DFT results

## SiCl2N(C(CH3)(NCH3))(CH3) fragment on Co–Si-terminated CoSi2 (110)
RPBE//rev-vdW-DF2 results
remark: the same calculation in rev-vdW-DF2 missed its lab check
E_form relative to CH4, NH3, SiH4, HCl and H2 gases: 3.63 eV

## oxygen adatom on CH2CHCH2-precovered rhodium (211) (2.8 × 10¹⁴ CH2CHCH2 per cm²), supercell area of 1.07 nm²
rev-vdW-DF2 results
remark: this method missed its lab check on clean surfaces; the layer rearranges into a higher form than its reference, and a lower one may exist
formation energy referenced to gas-phase H2O and H2: 0.43 eV
E_ads − E_ads(clean surface), positive if weaker: 0.33 eV

## atomic O adsorbed on Ru(10-15) precovered with 2.4 Me-amd per nm², 1.69 nm² cell, Me-amd: N,N'-dimethylacetamidinate
optB88-vdW//rev-vdW-DF2 results
remark: the same calculation in rev-vdW-DF2 missed its lab check on clean surfaces
formation energy referenced to gas-phase H2O and H2: -0.57 eV

## CH3CHOH on PF3-precovered Ir(111) (2.9 PF3/nm²), supercell area of 1.03 nm²
RPBE//rev-vdW-DF2 results
remark: the same calculation in rev-vdW-DF2 missed its lab check on clean surfaces
ΔE_form with CH4, H2O and H2 gases as the energy reference: 2.36 eV
E_ads − E_ads(clean surface), positive if weaker: 0.02 eV